First-principles data

According to DD-PBE0 on HSE06 geometries, Hf at the La position next to an O monovacancy (Hf(La)–V(O)) in hexagonal lanthanum sesquioxide (charge 0, spin 1/2, on the O site with 4 La at a mean 2.39 Å, about Cs symmetry, nucleus: La with 7 O at 2.36 to 2.70 Å, 3.76 Å from the atom with the most spin) (remark: hardly checked against measurements for such a metal; this charge is never the stable one; the orbital term is left out, and may be large; the isotropic part lacks core polarization) has an isotropic ¹³⁹La hyperfine coupling a of 13.9 MHz and an axial ¹³⁹La hyperfine coupling b (A∥ = a + 2b) of 1.88 MHz.
According to DD-PBE0 on HSE06 geometries, C at the O position next to La at the Zr position (C(O)–La(Zr)) in hafnium zirconate [Pc] (polar orthorhombic phase, Hf and Zr in alternate (001) planes, charge 0, spin 1/2, on the O site with 1 Hf and 2 Zr at a mean 2.11 Å, about C1 symmetry, nucleus: La with 7 O at 2.33 to 2.97 Å and 1 C at 2.53 Å, part of the defect, 2.53 Å from the atom with the most spin) (remark: the isotropic part lacks core polarization) has an isotropic ¹³⁹La hyperfine coupling a of -35.2 MHz and an axial ¹³⁹La hyperfine coupling b (A∥ = a + 2b) of 7.31 MHz.
According to hybrid DFT (HSE06), Hf at the Al position next to La at the Al position (Hf(Al)–La(Al)) in α-aluminum(III) oxide (charge 0, spin 1/2, about C3 symmetry, nucleus: La with 9 O at 2.16 to 2.98 Å, part of the defect, 3.0 Å from the atom with the most spin) (remark: hardly checked against measurements for such a metal; the isotropic part lacks core polarization) has an isotropic ¹³⁹La hyperfine coupling a of 21.1 MHz and an axial ¹³⁹La hyperfine coupling b (A∥ = a + 2b) of 5.32 MHz.
At the hybrid DFT (HSE06) level, F at the O position next to La at the Hf position (F(O)–La(Hf)) in hafnon (hafnium(IV) silicate) (charge -1, spin 1/2, about Cs symmetry, nucleus: La with 7 O at 2.31 to 2.46 Å and 1 F at 2.42 Å, part of the defect, 4.18 Å from the atom with the most spin) (remark: this charge is never the stable one; the isotropic part lacks core polarization) shows an isotropic ¹³⁹La hyperfine coupling a of 0.20 MHz and an axial ¹³⁹La hyperfine coupling b (A∥ = a + 2b) of 0.05 MHz.